Calculated properties

1. amorphous Ga2O3 (a-Ga2O3), Ga atom (bonded to 4 O; 2.97 Å from the defect) at an O vacancy holding one H (charge +1; as H on metal; the missing O was bonded to 3 Ga; nearest metals Ga at 1.6 Å, Ga at 2.8 Å, Ga at 3.0 Å, Ga at 3.1 Å and Ga at 3.3 Å): HSE06 on r²SCAN geometries (remark: such values missed their lab check; a learned potential made the glass; the sign means little, as η is near 1) gallium-71 quadrupolar coupling C_Q 16.9 MHz
2. GaSb (F-43m) with Be replacing 1.56% of the Ga atoms (2.7×10²⁰ cm⁻³), periodic array of neutral dopants, at the undoped r2SCAN+rVV10 lattice, no spin-orbit coupling: r²SCAN (remark: not checked against measurements) calculated band gap of the pristine host 0.506 eV
3. ordered PbZr0.5Ti0.5O3 in R3m, rhombohedral, silver substitutional on zirconium: HSE r_min(Ag–O), charge state q = +3 1.97 Å, silver displacement from the lattice site in the +3 charge state 0.32 Å, r_min(Ag–O), charge state q = -1 1.96 Å, silver displacement from the lattice site in the -1 charge state 0.19 Å, r_min(Ag–O), charge state q = -2 2.10 Å, silver displacement from the lattice site in the -2 charge state 0.11 Å
4. hydroxylated wurtzite ZnO(10-10) (OH_t 3.0 nm⁻², OH_br 3.0 nm⁻², H2O 3.0 nm⁻²), surface O atom (bonded to H and Zn, and to In of the adsorbate; donating an H bond to O; level with the adsorbate-free surface's top heavy atom) beside the adsorbed product of the step O-H* + InMe3 → O-InMe2* + CH4, coverage 0.75 per nm²: PBEsol ΔSCF on r²SCAN+rVV10 geometries (remark: its lab check passed, but had no case like this; the product may have lower forms) O 1s binding energy (referenced to the vacuum level of the adsorbate-free surface, calibrated to one measured line) 535.64 eV, binding energy offset of the oxygen 1s photoemission peak from the substrate's own peak 0.59 eV
5. the reaction Rh(acac)(cod)* → Rh(acac)* + cod* on Rh(111) precovered with 0.6 acac per nm², 1.57 nm² cell, acac: acetylacetonate, cod: 1,5-cyclooctadiene: rev-vdW-DF2 (remark: this method missed its lab check on clean surfaces' barriers; the clean surface's value is doubtful; DFT didn't follow the whole path) difference in gas-referenced transition-state energy between the covered and clean surfaces (covered − clean) 0.31 eV
6. layer-doped Pca21 HfO2 (Y cation fraction 12.5%, adjacent cation planes parallel to the ab plane filled in succession, charge compensated by vacancies on 3.12% of the O sublattice), stress-free, Hf28Y4O62 cell, uniform polarization reversal through the tetragonal structure: r²SCAN (remark: not checked against measurements; a more distorted form of the stress-free polar phase is lower) ferroelectric switching barrier 36.4 meV per formula unit, energy difference between the reversed and initial states at fixed dopant positions 10.8 meV per formula unit
7. non-crystalline In-Zn oxide of metal composition In:Zn = 5:1, In atom (bonded to 6 O; 3.74 Å from the defect) at an O vacancy holding one H (charge +1; as H on metal; the missing O was bonded to 3 In; nearest metals In at 2.0 Å, In at 2.3 Å, In at 2.3 Å, Zn at 3.0 Å and In at 3.4 Å): r²SCAN (remark: such values missed their lab check, which had only other elements; a learned potential made the glass) ¹¹⁵In quadrupolar coupling constant C_Q 211 MHz, quadrupole asymmetry parameter η 0.81
8. ZrO2(-111) (monoclinic, clean surface), surface Zr atom (bonded to 6 O, and to N of the adsorbate; 1.1 Å below the adsorbate-free surface's top heavy atom) beside intact adsorbed HNMe2, coverage 0.75 per nm²: HSE06 ΔSCF on r²SCAN+rVV10 geometries (remark: its lab check passed, but had no case like this; its calibration, in a metal, may not carry over; less sure for a transition metal in a compound) Zr 3d5/2 binding energy (referenced to the vacuum level of the adsorbate-free surface, calibrated to one measured line) 186.88 eV
9. non-crystalline Ga-Zn oxide of metal composition Ga:Zn = 1:1, Ga atom (neighbours O at 1.93, 1.94, 1.99 and 2.11 Å; H at 1.55 Å; nearest metal Ga at 2.83 Å; 1.55 Å from the defect) at interstitial H (charge -1; as H on metal; nearest metals Ga at 1.5 Å, Zn at 2.1 Å, Ga at 2.7 Å, Zn at 2.9 Å and Ga at 3.1 Å): r²SCAN (remark: not checked against measurements; a learned potential made the glass; usually not the lowest form at this charge; without the cell's charged background, about 0.2 eV higher per unit of positive charge; with the core hole its sign may differ) initial-state ΔBE(Ga 1s) vs. the Ga mean in the defect-free film -0.23 eV, initial-state chemical shift of the Ga 1s XPS binding energy from the same atom's defect-free value -0.56 eV
10. Ge,Sn co-doped antipolar orthorhombic Pbca ZrO2 with 6.25% Ge and 6.25% Sn on the cation sites, stress-free, one quasi-random Zr28Ge2Sn2O64 cell: HSE06 on r²SCAN+rVV10 geometries (remark: not checked against measurements) calculated VBM–CBM gap (counting any defect levels) 4.99 eV
11. single Rh_Si substitutional defect in the first atomic layer of C54-TiSi2(131) with mixed Si/Ti termination, axes a < b < c: rev-vdW-DF2 height of Rh relative to the top atomic plane of the clean surface -0.01 Å, shift of Rh from its lattice site 0.23 Å, closest rhodium–titanium contact distance 2.52 Å, closest rhodium–silicon contact distance 2.56 Å, q_Bader(Rh) -0.89 e, maximum atomic displacement d_max in the host 0.19 Å
12. polar orthorhombic Hf0.5Zr0.5O2(111) thin film (space group Pca2_1) with platinum (111) top and bottom electrodes shorted together, 6 cation planes thick, ordered alloy, fcc Pt strained to fit the film, abrupt single-domain model, polarization counted from cubic fluorite, with 1 O added for each outermost cation at its top interface: RPBE on r²SCAN+rVV10 geometries (remark: not checked against measurements; an electrode reconstructed; such voltages were far off in lab checks, mostly with the wrong sign) built-in potential difference at zero D field (electron SBH, top minus bottom) 0.62 V